We ran HSE06+BSE on monoclinic MgCdZn4Se6 [Cm, monoclinic] (at the lattice parameters of MgCdZn4S6) and found that its n_BSE(589 nm) is 2.737. When monoclinic Pb3Hg2ZnTe6 [Cm, monoclinic] is calculated with PBEsol, the directionally averaged hole effective mass (harmonic mean) is 0.574 m_0. We ran PBEsol on tetragonal VPO5 (vanadyl phosphate) [P42/mbc, tetragonal] (+2% strain along [001], no Poisson relaxation) and found that its CBM effective mass is 2.47 m_0. We ran HSE06 on RhAg7 [Fm-3m] and found that its formation enthalpy is 0.09 eV/atom. We ran WC on rhombohedral K2MnGeF6 [R-3, rhombohedral] ((0001) biaxial strain, ε = -1%) and found that its net spin moment is 0.50 μB/atom. We ran HSE06 on tetragonal Hf2ZnAl [P4/mmm, tetragonal] (remark: doubtful: it includes the strain energy of another functional's geometry) and found that its ΔE (vs. Pmmm phase) is 4.57 meV per atom. We ran r2SCAN on Pb3CdSeTe3 [Cm] (at 6 GPa) and found that its V/N is 28.7 Å³ per atom. We ran PBEsol+DMFT on Cr2Ir3Pt3 [Fmmm] and found that its largest long-lived d-shell local moment in the paramagnetic state is 2.264 μB and its maximum short-time (τ = 0) d-shell moment is 2.922 μB. We ran PBEsol on monoclinic Rb2LaInO4 [P2/m, monoclinic] and found that its bulk modulus is 79 GPa. When tetragonal Sr2ScTaO6 [P4/mmm, tetragonal] (at the lattice parameters of Ba2ScTaO6) is calculated with PBEsol, the mean nearest-neighbor separation is 2.155 Å and the average of the 12 shortest interatomic distances from the Sr site is 2.913 Å. We ran r2SCAN+D3(BJ) on monoclinic C16H24I4CuN2 [C2, monoclinic] and found that its net spin moment is 0.02 μB/atom. When orthorhombic Hf2InSi2 [Immm, orthorhombic] (at the lattice parameters of Hf2AlSi2) is calculated with r2SCAN, the DOS within ~0.2 eV of EF is 0.350 states/eV per atom. When rhombohedral Pd6Ga [R-3, rhombohedral] is calculated with PBEsol (remark: without LO-TO splitting), the highest optical phonon frequency at Γ is 225 cm-1. We ran PBEsol on trigonal PbZnBiH [P3m1, trigonal] and found that its lowest optical-branch frequency at the BZ center (negative for an imaginary mode) is -62.55 cm-1. When orthorhombic Ga2STe2 [Imm2, orthorhombic] ((100) biaxial strain, ε = +1.5%) is calculated with r2SCAN (remark: doubtful), the CBM effective mass is 0.19 m_0. We ran B3PW91 on trigonal Pb2Hg4SSe5 [P3m1, trigonal] (remark: doubtful) and found that its computed minimum direct band gap is 0.929 eV.